DFT results

| compound | symmetry | system | observed | theory | remark | result |
|---|---|---|---|---|---|---|
| InAl3P2As2 | Pm | +1.6% biaxial strain in the (001) plane | - | DFT-PBE | doubtful | mean electronic relative permittivity 9.916; long-wavelength refractive index (mean over directions) 3.149 |
| O3 Sr1 Ti1 | No. 38 | - | O3 Sr1 Ti1 (Pm-3m): electronic permittivity 6.1 (refractive index squared); O3 Sr1 Ti1 (cubic, Pm-3m): refractive index 2.38 (at 656.3 nm) | DFT-PBEsol | - | mean electronic relative permittivity 6.243; long-wavelength refractive index (mean over directions) 2.499; lowest optical phonon at the zone centre (negative if imaginary) -50.28 cm⁻¹ |
| CsCaI2Br | Pmmm | +1% biaxial strain in the (001) plane | - | DFT-PBEsol | - | mean electronic relative permittivity 3.499 |
| rock-salt CaS | Fm-3m | - | - | PBE+D3 | - | mean electronic relative permittivity 5.037; long-wavelength refractive index (mean over directions) 2.244; birefringence (extraordinary less ordinary index) 0.000 |
| Sb2S3 | Pnma | - | electronic permittivity 7.2 (orthorhombic, in the basal plane), refractive index 4.49 (stibnite, at 589.3 nm, lower of two directional values) | PBE+D3(BJ) | doubtful | mean electronic relative permittivity 15.00; long-wavelength refractive index (mean over directions) 3.873 |
| orthorhombic BaTiO$_{3}$ | - | - | refractive index 2.395 (orthorhombic, at 589 nm, least principal value); BaTiO3 (P4mm): electronic permittivity 5.76 (square of refractive index) | DFT-PBEsol | - | mean electronic relative permittivity 6.029; long-wavelength refractive index (mean over directions) 2.455 |
| Al3 As2 Sb1 | No. 119 | under biaxial strain of +2% in the (001) plane | - | DFT-PBEsol | doubtful | mean electronic relative permittivity 11.26; long-wavelength refractive index (mean over directions) 3.356 |
| K3BaSe2Cl | P4/mmm | - | - | DFT-PBEsol | doubtful | mean electronic relative permittivity 3.754; long-wavelength refractive index (mean over directions) 1.938 |
| C2 In1 Nb1 | No. 186 | - | - | DFT-PBEsol | doubtful | mean electronic relative permittivity 16.06; long-wavelength refractive index (mean over directions) 4.007 |
| orthorhombic AgAlO$_{2}$ | - | under biaxial strain of -2.4% in the (010) plane | - | DFT-PBEsol | doubtful | mean electronic relative permittivity 4.482; long-wavelength refractive index (mean over directions) 2.117 |
| ordered AlP$_{0.25}$As$_{0.75}$ | No. 215 | - | - | DFT-PBEsol | doubtful | mean electronic relative permittivity 9.226; long-wavelength refractive index (mean over directions) 3.038 |
| tetragonal HfO$_{2}$ | - | under biaxial strain of +1.5% in the (001) plane | unstrained HfO2 (phase not stated): electronic permittivity 4 (from refractive index squared) | DFT (LDA) | - | mean electronic relative permittivity 5.035 |